Computed values

r2SCAN+rVV10 run on tetragonal Ga2TeS2 (space group I41md), at 300 K finished: upper cut-off frequency enclosing 50% of the integrated spectral thermal conductivity κ(ω) for 100 nm grains = 46 cm^-1, upper cut-off frequency enclosing 90% of the integrated spectral thermal conductivity κ(ω) for 100 nm grains = 159 cm^-1
r2SCAN+rVV10 run on Ba2SeF2 (space group I4/mmm), at 600 K finished: upper cut-off frequency enclosing 50% of the integrated spectral thermal conductivity κ(ω) for 100 nm grains = 66 cm^-1, upper cut-off frequency enclosing 90% of the integrated spectral thermal conductivity κ(ω) for 100 nm grains = 237 cm^-1
r2SCAN+rVV10 run on hexagonal CdS (space group P63mc), at 300 K finished: upper cut-off frequency enclosing 50% of the integrated spectral thermal conductivity κ(ω) for 100 nm grains = 50 cm^-1, upper cut-off frequency enclosing 90% of the integrated spectral thermal conductivity κ(ω) for 100 nm grains = 114 cm^-1
r2SCAN+rVV10 run on Ho2Se3 (space group Fddd), at 300 K finished: upper cut-off frequency enclosing 50% of the integrated spectral thermal conductivity κ(ω) for 100 nm grains = 41 cm^-1, upper cut-off frequency enclosing 90% of the integrated spectral thermal conductivity κ(ω) for 100 nm grains = 96 cm^-1
r2SCAN+U run on trigonal FeGaTeO6 (space group P-31c), at 300 K finished: upper cut-off frequency enclosing 50% of the integrated spectral thermal conductivity κ(ω) for 100 nm grains = 102 cm^-1, upper cut-off frequency enclosing 90% of the integrated spectral thermal conductivity κ(ω) for 100 nm grains = 282 cm^-1
r2SCAN+rVV10 run on rhombohedral CdGa4Sb4Se (space group R3m), at 600 K finished: upper cut-off frequency enclosing 50% of the integrated spectral thermal conductivity κ(ω) for 100 nm grains = 56 cm^-1, upper cut-off frequency enclosing 90% of the integrated spectral thermal conductivity κ(ω) for 100 nm grains = 104 cm^-1
r²SCAN run on orthorhombic CaRu2O6 (space group Pnma), at 300 K finished: upper cut-off frequency enclosing 50% of the integrated spectral thermal conductivity κ(ω) for 100 nm grains = 93 cm^-1, upper cut-off frequency enclosing 90% of the integrated spectral thermal conductivity κ(ω) for 100 nm grains = 255 cm^-1
r²SCAN run on tetragonal AgFeS2 (space group I-42d), at 300 K finished: upper cut-off frequency enclosing 50% of the integrated spectral thermal conductivity κ(ω) for 100 nm grains = 33 cm^-1, upper cut-off frequency enclosing 90% of the integrated spectral thermal conductivity κ(ω) for 100 nm grains = 120 cm^-1
r²SCAN run on rhombohedral MgAl10O16 (space group R3m), at 300 K finished: upper cut-off frequency enclosing 50% of the integrated spectral thermal conductivity κ(ω) for 100 nm grains = 150 cm^-1, upper cut-off frequency enclosing 90% of the integrated spectral thermal conductivity κ(ω) for 100 nm grains = 284 cm^-1
r2SCAN+U run on infinite-layer SrFeO2, at 300 K finished: upper cut-off frequency enclosing 50% of the integrated spectral thermal conductivity κ(ω) for 100 nm grains = 131 cm^-1, upper cut-off frequency enclosing 90% of the integrated spectral thermal conductivity κ(ω) for 100 nm grains = 339 cm^-1
r²SCAN run on monoclinic Sr3Ta2O8 (space group C2/c), at 600 K finished: upper cut-off frequency enclosing 50% of the integrated spectral thermal conductivity κ(ω) for 100 nm grains = 51 cm^-1, upper cut-off frequency enclosing 90% of the integrated spectral thermal conductivity κ(ω) for 100 nm grains = 184 cm^-1
r²SCAN run on Ca5Ir3O12 (space group P-62m), at 300 K finished: upper cut-off frequency enclosing 50% of the integrated spectral thermal conductivity κ(ω) for 100 nm grains = 118 cm^-1, upper cut-off frequency enclosing 90% of the integrated spectral thermal conductivity κ(ω) for 100 nm grains = 233 cm^-1
r²SCAN run on monoclinic Sc2Ti2O7 (space group C2/m), at 600 K finished: upper cut-off frequency enclosing 50% of the integrated spectral thermal conductivity κ(ω) for 100 nm grains = 87 cm^-1, upper cut-off frequency enclosing 90% of the integrated spectral thermal conductivity κ(ω) for 100 nm grains = 436 cm^-1
r²SCAN run on orthorhombic CuB4O7 (space group Cmcm), at 600 K finished: upper cut-off frequency enclosing 50% of the integrated spectral thermal conductivity κ(ω) for 100 nm grains = 175 cm^-1, upper cut-off frequency enclosing 90% of the integrated spectral thermal conductivity κ(ω) for 100 nm grains = 619 cm^-1
r²SCAN run on orthorhombic NaTaO3 (space group Pnma), at 300 K finished: upper cut-off frequency enclosing 50% of the integrated spectral thermal conductivity κ(ω) for 100 nm grains = 95 cm^-1, upper cut-off frequency enclosing 90% of the integrated spectral thermal conductivity κ(ω) for 100 nm grains = 351 cm^-1
r2SCAN+rVV10 run on trigonal Mg2Ga2Se3S2 (space group P-3m1), at 300 K finished: upper cut-off frequency enclosing 50% of the integrated spectral thermal conductivity κ(ω) for 100 nm grains = 76 cm^-1, upper cut-off frequency enclosing 90% of the integrated spectral thermal conductivity κ(ω) for 100 nm grains = 122 cm^-1
r2SCAN+U+rVV10 run on triclinic V2Te2O7F2 (space group P-1), at 300 K finished: upper cut-off frequency enclosing 50% of the integrated spectral thermal conductivity κ(ω) for 100 nm grains = 63 cm^-1, upper cut-off frequency enclosing 90% of the integrated spectral thermal conductivity κ(ω) for 100 nm grains = 359 cm^-1
r²SCAN run on triclinic Li6CuB4O10 (space group P-1), at 300 K finished: upper cut-off frequency enclosing 50% of the integrated spectral thermal conductivity κ(ω) for 100 nm grains = 89 cm^-1, upper cut-off frequency enclosing 90% of the integrated spectral thermal conductivity κ(ω) for 100 nm grains = 270 cm^-1
r2SCAN+rVV10 run on orthorhombic Ca3As4 (space group Fdd2), at 300 K finished: upper cut-off frequency enclosing 50% of the integrated spectral thermal conductivity κ(ω) for 100 nm grains = 47 cm^-1, upper cut-off frequency enclosing 90% of the integrated spectral thermal conductivity κ(ω) for 100 nm grains = 109 cm^-1
r²SCAN run on La2ZnO4 (space group Pnma), at 300 K finished: upper cut-off frequency enclosing 50% of the integrated spectral thermal conductivity κ(ω) for 100 nm grains = 55 cm^-1, upper cut-off frequency enclosing 90% of the integrated spectral thermal conductivity κ(ω) for 100 nm grains = 162 cm^-1
r²SCAN run on cubic TiAuAl (space group F-43m), at 300 K finished: upper cut-off frequency enclosing 50% of the integrated spectral thermal conductivity κ(ω) for 100 nm grains = 82 cm^-1, upper cut-off frequency enclosing 90% of the integrated spectral thermal conductivity κ(ω) for 100 nm grains = 246 cm^-1
r²SCAN run on half-Heusler LuNiBi (space group F-43m), at 300 K finished: upper cut-off frequency enclosing 50% of the integrated spectral thermal conductivity κ(ω) for 100 nm grains = 75 cm^-1, upper cut-off frequency enclosing 90% of the integrated spectral thermal conductivity κ(ω) for 100 nm grains = 120 cm^-1
r2SCAN+rVV10 run on trigonal BiSiTe3 (space group P-31m), at 300 K finished: upper cut-off frequency enclosing 50% of the integrated spectral thermal conductivity κ(ω) for 100 nm grains = 31 cm^-1, upper cut-off frequency enclosing 90% of the integrated spectral thermal conductivity κ(ω) for 100 nm grains = 83 cm^-1
r²SCAN run on TiGe2O6 (space group C2/c), at 600 K finished: upper cut-off frequency enclosing 50% of the integrated spectral thermal conductivity κ(ω) for 100 nm grains = 105 cm^-1, upper cut-off frequency enclosing 90% of the integrated spectral thermal conductivity κ(ω) for 100 nm grains = 491 cm^-1
r²SCAN run on matlockite-type NdOCl, at 300 K finished: upper cut-off frequency enclosing 50% of the integrated spectral thermal conductivity κ(ω) for 100 nm grains = 101 cm^-1, upper cut-off frequency enclosing 90% of the integrated spectral thermal conductivity κ(ω) for 100 nm grains = 410 cm^-1
r2SCAN+U run on tetragonal NiAlCrO4 (space group P41), at 600 K finished: upper cut-off frequency enclosing 50% of the integrated spectral thermal conductivity κ(ω) for 100 nm grains = 107 cm^-1, upper cut-off frequency enclosing 90% of the integrated spectral thermal conductivity κ(ω) for 100 nm grains = 317 cm^-1
r²SCAN run on orthorhombic MgTeO4 (space group Cmmm), at 600 K finished: upper cut-off frequency enclosing 50% of the integrated spectral thermal conductivity κ(ω) for 100 nm grains = 142 cm^-1, upper cut-off frequency enclosing 90% of the integrated spectral thermal conductivity κ(ω) for 100 nm grains = 388 cm^-1
r²SCAN run on KTb2CuS4 (space group Cmcm), at 300 K finished: upper cut-off frequency enclosing 50% of the integrated spectral thermal conductivity κ(ω) for 100 nm grains = 55 cm^-1, upper cut-off frequency enclosing 90% of the integrated spectral thermal conductivity κ(ω) for 100 nm grains = 105 cm^-1
r²SCAN run on Zn2Ti3O8 (space group P4332), at 300 K finished: upper cut-off frequency enclosing 50% of the integrated spectral thermal conductivity κ(ω) for 100 nm grains = 61 cm^-1, upper cut-off frequency enclosing 90% of the integrated spectral thermal conductivity κ(ω) for 100 nm grains = 125 cm^-1
r2SCAN+U run on triclinic BiMn(BO3)2 (space group P-1), at 600 K finished: upper cut-off frequency enclosing 50% of the integrated spectral thermal conductivity κ(ω) for 100 nm grains = 77 cm^-1, upper cut-off frequency enclosing 90% of the integrated spectral thermal conductivity κ(ω) for 100 nm grains = 394 cm^-1
r2SCAN+U run on LiNbO3-type FeScO3 (space group R3c), at 600 K finished: upper cut-off frequency enclosing 50% of the integrated spectral thermal conductivity κ(ω) for 100 nm grains = 114 cm^-1, upper cut-off frequency enclosing 90% of the integrated spectral thermal conductivity κ(ω) for 100 nm grains = 276 cm^-1
r²SCAN run on trigonal BiGaTeO6 (space group P312), at 300 K finished: upper cut-off frequency enclosing 50% of the integrated spectral thermal conductivity κ(ω) for 100 nm grains = 80 cm^-1, upper cut-off frequency enclosing 90% of the integrated spectral thermal conductivity κ(ω) for 100 nm grains = 315 cm^-1